Calculated properties

Compound, Symmetry, System, Method, Remark, Result
non-defective Hf-O bond near the HfO2-on-Ge(001) interface, -, "1.8 Å into the amorphous HfO2 from interface 1, the upper (001) face of Ge against HfO2, total charge 0, reaction: among the atoms of Hf-O + HF, a step that breaks O-Hf, O-Hf, O-Hf, O-Hf, Hf-O and O-H and forms O-Hf and O-H", HISS, one path at one site in one model; not checked against measurements, "ΔEIS vs. neutral site + HF(g) -1.53 eV; FS energy referenced to the separated reactants, neutral site and gas-phase HF -2.23 eV"
rhombohedral lanthanum aluminate, "R-3c, #167", "Ga_i diffusion, path: the lowest for long-range travel, charge +1", r2SCAN meta-GGA, "rough, as the host's stress is far from linear; a rival form or path lies close; not checked against measurements", "lowest eigenvalue of the saddle-point elastic dipole tensor relative to the orientation-averaged ground state (positive for lattice expansion) -4.9 eV; middle eigenvalue of ΔP = P_saddle − ⟨P_ground state⟩, with ⟨ ⟩ the average over orientations (positive for lattice expansion) -2.3 eV; largest principal value of the saddle-point elastic dipole tensor relative to the orientationally averaged ground-state dipole tensor (positive for lattice expansion) 25.4 eV"
bare Ta(110), -, "reaction ZnEt2 → ZnEt* + Et* (dissociative adsorption), 1.23 nm² cell", rev-vdW-DF2//r2SCAN+rVV10, not checked against measurements, "adsorption energy before reaction (negative if bound) -1.60 eV; reaction energy ΔE, separated reactants → product -2.60 eV; energy change from the separated reactants to the product, at the best site located -2.68 eV"
bare Co(0001), -, "surface Co atom (bonded to 9 Co, and to 2 Si of the adsorbate; 0.1 Å above the adsorbate-free surface's top heavy atom) beside intact adsorbed Si2H6, coverage 1.19 per nm²", r2SCAN+rVV10, "partly dissociated, with a bond stretched by over 18%; at best metastable, as a reacted form is lower", d_min(Co–Co) 2.44 angstrom; largest bonded Co–Co distance 2.56 angstrom; surface–adsorbate Co–Si bond length 2.23 angstrom